{"compound": "CuZnCoF6", "space_group": "C2/c", "method": "r2SCAN+U", "calculated electronic band gap [eV]": 1.14}